DFT (PBEsol) predicts that the band of the Hf-H stretch of HfH bonded to four O (one mode per cell) at the reacting site after the step O-Hf(OMe)3* → O-HfH(OMe)2* + H2C=O (earlier: Hf(OMe)4 monomer binds at O-H and loses OMe as MeOH) on hydroxylated α-cristobalite SiO2(101) (single silanols, 4.9 OH/nm²) (A_cell = 1.6 nm²) (remark: not checked against measurements; another conformer than in r2SCAN+rVV10; the product may have lower forms; rough, from few k-points) has an infrared intensity (per cell, summed over both in-plane directions) of 73 km/mol.